Sn substituting for In in InGaPAs (space group Pmm2) (12.5% Sn) was studied in DFT (PBE), where its a equals 4.147 angstrom, its b equals 4.144 angstrom, its lattice parameter c equals 5.886 angstrom, its mean distance between the dopant and its 4 nearest neighbours equals 2.618 angstrom and its ΔV/V (per-atom volumes) equals 1.108 %.